Calculated properties

- SrZn5 (P6/mmm), Ga substituting for Zn (6-fold site), 1 in 30: HSE06 density of electronic states g(E) within roughly 0.4 eV on either side of the Fermi level 0.326 states/eV per atom
- Cu6InZn6 (C2/m, no. 12): LDA density of electronic states g(E) within roughly 0.4 eV on either side of the Fermi level 0.214 states/eV per atom